First-principles data

Ge(100)-(2×1) slab with one H per dimer atom, after 1.6 HF molecules per nm² are adsorbed, 1.28 nm² slab cell | HSE06//r²SCAN+rVV10 (remark: a rebuilt layer, which a real surface needn't reach; r2SCAN+rVV10 missed its lab check on level shifts) | E_vac(modified) − E_vac(unmodified), each relative to the potential deep in the slab 0.38 eV
clean hexagonal La2O3(0001) after uptake of 7.5 HCl/nm², 1.20 nm² slab cell | HSE06//r²SCAN+rVV10 (remark: a rebuilt layer, which a real surface needn't reach) | E_vac(modified) − E_vac(unmodified), each relative to the potential deep in the slab 0.70 eV
initially bare amorphous Al2O3 surface at an adsorbed HCl coverage of 14.4 nm⁻², 1.11 nm² slab cell | HSE06//r²SCAN+rVV10 (remark: a rebuilt layer, which a real surface needn't reach; one patch of a glass that a learned potential made) | E_vac(modified) − E_vac(unmodified), each relative to the potential deep in the slab 1.76 eV
Si(111), with one OH on each top Si atom, after replacing 7.8 OH per nm² by F, 1.15 nm² cell | RPBE//r²SCAN+rVV10 (remark: r2SCAN+rVV10 missed its lab check on level shifts) | E_vac(modified) − E_vac(unmodified), each relative to the potential deep in the slab 2.19 eV
GaN(0001), with OH on three in four of the top Ga atoms and H2O on the rest, after adsorbing 5.7 HCl per nm², 1.05 nm² cell | rev-vdW-DF2//r²SCAN+rVV10 (remark: a rebuilt layer, which a real surface needn't reach; the polar slab has an unscreened field; the starting surface has a lower form) | E_vac(modified) − E_vac(unmodified), each relative to the potential deep in the slab 1.31 eV